crystal	symmetry	system	functional	remark	result
4H-SiC	#186	complex of Sc at the Si position and a C interstitial, energetically preferred configuration in each charge state	hybrid DFT (HSE06)	not checked against measurements	change in formation energy at a hydrostatic volume change of -1.5% (charge -1, Fermi level at the valence band top) 429 meV; change in formation energy at a hydrostatic volume change of +1.5% (charge -1, Fermi level at the valence band top) -420 meV; change in formation energy at -2% biaxial strain in the (001) plane (charge -1, Fermi level at the valence band top) 1254 meV; change in formation energy at +2% biaxial strain in the (001) plane (charge -1, Fermi level at the valence band top) -1403 meV; change in formation energy at -1% strain under uniaxial stress along [100] in the most favourable orientation (charge -1, Fermi level at the valence band top) 96 meV; change in formation energy at +1% strain under uniaxial stress along [100] in the most favourable orientation (charge -1, Fermi level at the valence band top) -355 meV
sapphire (Al2O3)	-	complex of La at the Al position and Si at the Al position, energetically preferred configuration in each charge state	hybrid DFT (HSE06)	not checked against measurements	change in formation energy at a hydrostatic volume change of -1.5% (charge +1, Fermi level at the valence band top) 359 meV; change in formation energy at a hydrostatic volume change of +1.5% (charge +1, Fermi level at the valence band top) -350 meV; change in formation energy at -2% biaxial strain in the (001) plane (charge +1, Fermi level at the valence band top) 1120 meV; change in formation energy at +2% biaxial strain in the (001) plane (charge +1, Fermi level at the valence band top) -818 meV; change in formation energy at -1% strain under uniaxial stress along [100] in the most favourable orientation (charge +1, Fermi level at the valence band top) 190 meV; change in formation energy at +1% strain under uniaxial stress along [100] in the most favourable orientation (charge +1, Fermi level at the valence band top) -149 meV
alpha-quartz SiO2	-	complex of C at the O position and Ga at the Si position, energetically preferred configuration in each charge state	hybrid DFT (HSE06)	the pair may not be bound; the supercell may bias an open shell's anisotropy; depends on the cell's size; not checked against measurements	change in formation energy at a hydrostatic volume change of -1.5% (charge -2, Fermi level at the valence band top) -4 meV; change in formation energy at a hydrostatic volume change of +1.5% (charge -2, Fermi level at the valence band top) 5 meV; change in formation energy at -2% biaxial strain in the (001) plane (charge -2, Fermi level at the valence band top) 87 meV; change in formation energy at -1% strain under uniaxial stress along [100] in the most favourable orientation (charge -2, Fermi level at the valence band top) -43 meV; change in formation energy at +1% strain under uniaxial stress along [100] in the most favourable orientation (charge -2, Fermi level at the valence band top) -122 meV
monoclinic HfO2	#14	complex of S at the O position and Zr at the Hf position, energetically preferred configuration in each charge state	hybrid DFT (HSE06)	not checked against measurements	change in formation energy at a hydrostatic volume change of -1.5% (charge +2, Fermi level at the valence band top) 131 meV; change in formation energy at a hydrostatic volume change of +1.5% (charge +2, Fermi level at the valence band top) -162 meV; change in formation energy at -2% biaxial strain in the (001) plane (charge +2, Fermi level at the valence band top) 343 meV; change in formation energy at +2% biaxial strain in the (001) plane (charge +2, Fermi level at the valence band top) -420 meV; change in formation energy at -1% strain under uniaxial stress along [100] (charge +2, Fermi level at the valence band top) 5 meV; change in formation energy at +1% strain under uniaxial stress along [100] (charge +2, Fermi level at the valence band top) -11 meV
wurtzite GaN	#186	complex of Li at the Ga position and Sn at the Ga position, energetically preferred configuration in each charge state	hybrid DFT (HSE06)	not checked against measurements	change in formation energy at a hydrostatic volume change of -1.5% (charge -1, Fermi level at the valence band top) 125 meV; change in formation energy at a hydrostatic volume change of +1.5% (charge -1, Fermi level at the valence band top) -130 meV; change in formation energy at -2% biaxial strain in the (001) plane (charge -1, Fermi level at the valence band top) 228 meV; change in formation energy at +2% biaxial strain in the (001) plane (charge -1, Fermi level at the valence band top) -429 meV; change in formation energy at -1% strain under uniaxial stress along [100] in the most favourable orientation (charge -1, Fermi level at the valence band top) 2 meV; change in formation energy at +1% strain under uniaxial stress along [100] in the most favourable orientation (charge -1, Fermi level at the valence band top) -85 meV